Calculated properties

Formula	Case	Theory	Remark	Result
amorphous Ga-Zn-O with Ga:Zn = 2:1	Zn atom (bonded to 4 O; 3.91 Å from the defect) at an O vacancy holding one H (charge -1; as H on metal; the missing O was bonded to 2 Ga and 1 Zn; nearest metals Ga at 1.4 Å, Zn at 1.5 Å, Ga at 2.1 Å, Zn at 3.1 Å and Ga at 3.3 Å)	r²SCAN	such values missed their lab check; a learned potential made the glass; metals trap two of the electrons, and in HSE06 such forms are almost never as stable as charge +1	⁶⁷Zn NMR quadrupolar coupling parameter C_Q -17.5 MHz; asymmetry parameter η of the electric field gradient tensor 0.85
amorphous In-Zn oxide (In:Zn = 1:1)	Zn atom (bonded to 4 O; 2.40 Å from the defect) at an O vacancy (charge 0; the missing O was bonded to 1 In and 3 Zn; nearest metals In at 1.5 Å, Zn at 1.7 Å, Zn at 2.4 Å, Zn at 2.4 Å and In at 3.4 Å)	LAK on r2SCAN geometries	such values missed their lab check; a learned potential made the glass	⁶⁷Zn NMR quadrupolar coupling parameter C_Q -16.0 MHz
a-InGaZnO$_{4}$ at a low density of 5.24 g/cm³	Zn atom (bonded to 4 O; 3.93 Å from the defect) at interstitial H (charge -1; as H on metal; nearest metals In at 1.7 Å, Ga at 3.1 Å, Ga at 3.5 Å, Zn at 3.7 Å and Ga at 3.7 Å)	r²SCAN	such values missed their lab check; a learned potential made the glass; usually not the lowest form at this charge	⁶⁷Zn NMR quadrupolar coupling parameter C_Q 27.7 MHz; asymmetry parameter η of the electric field gradient tensor 0.87
a-InGaZnO (In:Ga:Zn = 1:1:4)	Zn atom (bonded to 3 O; to 4 O without the defect; 1.73 Å from the defect) at an O vacancy (charge 0; the missing O was bonded to 1 Ga and 2 Zn; nearest metals Ga at 1.5 Å, Zn at 1.7 Å, Zn at 1.7 Å, Zn at 3.4 Å and Zn at 3.4 Å)	r²SCAN	such values missed their lab check; a learned potential made the glass	⁶⁷Zn NMR quadrupolar coupling parameter C_Q 13.8 MHz; asymmetry parameter η of the electric field gradient tensor 0.50
amorphous Ga-Zn oxide (Ga:Zn = 1:5)	Zn atom (bonded to 4 O at 1.93 to 2.07 Å), defect-free, quenched sample 1	HSE06 on r2SCAN geometries	such values missed their lab check; a learned potential made the glass	⁶⁷Zn NMR quadrupolar coupling parameter C_Q 13.6 MHz
a-InGaZnO (In:Ga:Zn = 5:1:3)	Zn atom (bonded to 4 O at 1.91 to 2.02 Å), quenched sample no. 1, free of defects	LAK on r2SCAN geometries	such values missed their lab check; a learned potential made the glass	⁶⁷Zn NMR quadrupolar coupling parameter C_Q 24.1 MHz
amorphous In-Ga-Zn oxide (In:Ga:Zn = 2:1:1)	Zn atom (bonded to 5 O; to 4 O without the defect; 2.94 Å from the defect) at an O vacancy (charge 0; the missing O was bonded to 2 In and 1 Ga; nearest metals Ga at 1.6 Å, In at 1.9 Å, In at 2.6 Å, Zn at 2.7 Å and Zn at 2.9 Å)	HSE06 on r2SCAN geometries	such values missed their lab check; a learned potential made the glass	⁶⁷Zn NMR quadrupolar coupling parameter C_Q 14.1 MHz
a-InGaZnO (In:Ga:Zn = 1:1:2)	Zn atom (bonded to 4 O at 1.92 to 2.06 Å), quenched sample no. 5, free of defects	r²SCAN	such values missed their lab check; a learned potential made the glass	⁶⁷Zn NMR quadrupolar coupling parameter C_Q 29.4 MHz; asymmetry parameter η of the electric field gradient tensor 0.34